Computed values

With PBEsol ΔSCF on r2SCAN+rVV10 geometries, we obtain for a surface Ti atom (bonded to 8 Si, and to F of the adsorbate; level with the adsorbate-free surface's top heavy atom) beside intact adsorbed hexafluoroacetylacetone (enol) on bare, unpassivated (001) surface of the C54 polymorph of TiSi₂ (coverage 0.64 per nm²) (remark: its lab check passed, but had no case like this; the thin slab distorts; the surface is metastable, as it has a lower form; its calibration, in a metal, may not carry over) a BE(Ti 2p3/2) relative to the Fermi edge with single-line experimental calibration of 453.86 eV.
With RPBE ΔSCF on r2SCAN+rVV10 geometries, we obtain for a surface Ti atom (bonded to 5 N, and to F of the adsorbate; level with the adsorbate-free surface's top heavy atom; Ti-N 2.08 to 2.18 Å, Ti-adsorbate F 2.07 Å; one of 2 alike) beside intact adsorbed WF6 on clean (100)-oriented TiN surface (coverage 0.86 per nm²) (remark: its lab check passed, but had no case like this; its calibration, in a metal, may not carry over) a BE(Ti 2p3/2) relative to the Fermi edge with single-line experimental calibration of 454.84 eV.